Simulation summary

At the MACE-MPA-0 (machine-learned potential) level, AgCuLa2P4Zn2 [Cm] (remark: without LO-TO splitting) shows a top zone-centre optical mode of 303 cm⁻¹.

At the DFT (r2SCAN) level, CoGeN2 [P6_3/mmc] (remark: without LO-TO splitting) shows a top zone-centre optical mode of 731 cm⁻¹.

At the PET-OMAD-S (machine-learned potential) level, Hg2Zn3S2Te3 [R3m] (+1.5% shear strain between [1-100] and [11-20]) (remark: without LO-TO splitting) shows a top zone-centre optical mode of 306 cm⁻¹.

At the DFT (LDA) level, CdI2-type Te2Zr (+1% strain applied along the [11-20] axis) (remark: without LO-TO splitting) shows a top zone-centre optical mode of 222 cm⁻¹.

At the DFT (r2SCAN) level, NbRuSi [P-6m2] (under biaxial strain of +2% in the (10-10) plane) (remark: without LO-TO splitting) shows a top zone-centre optical mode of 371 cm⁻¹.

At the MACE-MPA-0 (machine-learned potential) level, In2Pd [I4/mcm] (under biaxial strain of +0.8% in the (100) plane) (remark: without LO-TO splitting) shows a top zone-centre optical mode of 174 cm⁻¹.

According to DFT (r2SCAN), Al3Ca3CoCu2Sr3 [Cm] (at p = 0.5 GPa) (remark: without LO-TO splitting) has a top zone-centre optical mode of 303 cm⁻¹.

At the DFT (r2SCAN) level, K2NaNbO8 [I-42m] (remark: without LO-TO splitting) shows a top zone-centre optical mode of 900 cm⁻¹.